DFT results

Pd6Ga8Al in R-3, rhombohedral, neutral Ga interstitial, 30 atoms per supercell by MGGAC → mean density of states in a window of roughly ±0.4 eV centred on EF 0.249 states/eV per atom
VRh3Ga2 in P4/mmm, tetragonal, Ga-site Zn, substitution level 1/8 by DFT-PBEsol → mean density of states in a window of roughly ±0.4 eV centred on EF 0.586 states/eV per atom
Ti2MnTe6 in P-3m1, trigonal, neutral vacancy on the Te sublattice (site 1 of 3), 36 atoms per supercell by rVV10 → mean density of states in a window of roughly ±0.4 eV centred on EF 0.593 states/eV per atom, spin polarisation of the electronic states near the Fermi level -1.53 %, net spin magnetisation per cell 13.75 Bohr magnetons, maximum spin magnetic moment on a single atom 3.559 Bohr magnetons
Hf2MnIr in Fm-3m, cubic by DFT-HSE06 (remark: doubtful) → mean density of states in a window of roughly ±0.4 eV centred on EF 0.113 states/eV per atom
Z-phase NbCrN, Cr-site Co, substitution level 1/8 by r2SCAN+rVV10 (remark: doubtful) → mean density of states in a window of roughly ±0.4 eV centred on EF 0.400 states/eV per atom, spin polarisation of the electronic states near the Fermi level 1.63 %, net spin magnetisation per cell 3.494 Bohr magnetons, maximum spin magnetic moment on a single atom 1.712 Bohr magnetons
Pt2S2SeTe in P3m1, trigonal, Te-site Cl (site 2 of 2), substitution level 1/6 by HSE06+D3(BJ) → mean density of states in a window of roughly ±0.4 eV centred on EF 0.173 states/eV per atom
Sc2TiN3 in I4/mmm, P substituting for N (next to 5 Sc and 1 Ti), 1 in 15 by DFT-PBEsol → mean density of states in a window of roughly ±0.4 eV centred on EF 0.233 states/eV per atom
TaMo3Se4Te4 in P1, triclinic by r2SCAN+SOC → mean density of states in a window of roughly ±0.4 eV centred on EF 0.322 states/eV per atom
B2 CoAl in Pm-3m by DFT-HSE06 → mean density of states in a window of roughly ±0.4 eV centred on EF 0.253 states/eV per atom
La2Cu2O5 in Pbam, orthorhombic, Cu-site Hf, substitution level 1/8 by AM05 → mean density of states in a window of roughly ±0.4 eV centred on EF 0.207 states/eV per atom
Sr3Ni3Ga4 in R3m, neutral O interstitial, 30-atom cell by DFT-r2SCAN (remark: doubtful: the average over energy may be far from the value at the Fermi level itself, and can even change the other way) → mean density of states in a window of roughly ±0.4 eV centred on EF 0.450 states/eV per atom
Ba3Hf3As5P in Cm by DFT-HSE06 → mean density of states in a window of roughly ±0.4 eV centred on EF 0.104 states/eV per atom, formation energy referenced to the R-3m phases of BaHfAs2 and BaHfP2 1.611 meV per atom
AuCu in P-3m1, trigonal, Cu-site Co, substitution level 1/18 by r2SCAN+rVV10 → mean density of states in a window of roughly ±0.4 eV centred on EF 0.314 states/eV per atom, spin polarisation of the electronic states near the Fermi level -4.01 %, maximum spin magnetic moment on a single atom 1.950 Bohr magnetons
MnCoP6 in C2/m, monoclinic by DFT (LDA) → mean density of states in a window of roughly ±0.4 eV centred on EF 0.391 states/eV per atom, spin polarisation of the electronic states near the Fermi level -82.01 %, maximum spin magnetic moment on a single atom 2.145 Bohr magnetons
BaMg2AgGa in I4mm, neutral Ag-on-Ga antisite, 25-atom cell by DFT-HSE06 → mean density of states in a window of roughly ±0.4 eV centred on EF 0.550 states/eV per atom
CaY2HfAs4 in P2/m, monoclinic, Hf-site Ta, substitution level 1/4 by vdW-DF2 → mean density of states in a window of roughly ±0.4 eV centred on EF 0.190 states/eV per atom
NbRh in Pmma, orthorhombic, Nb-site Ti (site 2 of 2), substitution level 1/12 by DFT-HSE06 (remark: doubtful: the cells may differ in a second way, such as a distortion that only some of them made, so their differences needn't come from the stated change) → mean density of states in a window of roughly ±0.4 eV centred on EF 0.449 states/eV per atom
SrAl4Ga2 in Pmm2 by DFT-HSE06 → mean density of states in a window of roughly ±0.4 eV centred on EF 0.234 states/eV per atom
SnGe in Cm, monoclinic, Ge-site P (next to 2 Ge and 2 Sn), substitution level 1/18 by r2SCAN+SOC → mean density of states in a window of roughly ±0.4 eV centred on EF 0.123 states/eV per atom
Ge9Si2C in P3m1, trigonal, neutral vacancy on the Ge sublattice (site 7 of 9), 48 atoms per supercell by DFT-r2SCAN → mean density of states in a window of roughly ±0.4 eV centred on EF 0.110 states/eV per atom
Mg4BC in P3m1, trigonal by rev-vdW-DF2 → mean density of states in a window of roughly ±0.4 eV centred on EF 0.285 states/eV per atom
Sn3Ge3Si2 in R3m, rhombohedral by DFT-HSE06 → mean density of states in a window of roughly ±0.4 eV centred on EF 0.094 states/eV per atom
CaPdSi in P2_1/c, monoclinic, Pd-site In, substitution level 1/8 by BEEF-vdW → mean density of states in a window of roughly ±0.4 eV centred on EF 0.382 states/eV per atom
L12 TiPd3 in Pm-3m, cubic, Ti-site Ru, substitution level 1/8 by MS-B86bl → mean density of states in a window of roughly ±0.4 eV centred on EF 0.387 states/eV per atom, spin polarisation of the electronic states near the Fermi level -15.75 %, net spin magnetisation per cell 4.016 Bohr magnetons, maximum spin magnetic moment on a single atom 2.449 Bohr magnetons